Simulation summary

* MoAg8 [No. 139]: SevenNet-l3i5 (machine-learned potential) incompressibility 95 GPa